First-principles data

At the HISS level, an As vacancy near the interface of Al2O3 on As-terminated In0.5Ga0.5As(001) (9.7 Å into the In0.5Ga0.5As from interface 1, the upper As-terminated (001) face of In0.5Ga0.5As against Al2O3, at a site bonded to 2 Ga + 2 In) (remark: one site in one model; one charge is only metastable; not converged with the cell's size; the same calculation in HSE06 missed its lab check) shows a Fermi level position above the In0.5Ga0.5As VBM where the stable charge state changes between +1 and -1 of 0.95 eV, a Fermi level position above the In0.5Ga0.5As VBM where the stable charge state changes between 0 and -1 of 0.92 eV and a Fermi level position above the In0.5Ga0.5As VBM where the stable charge state changes between -1 and -2 of 1.41 eV.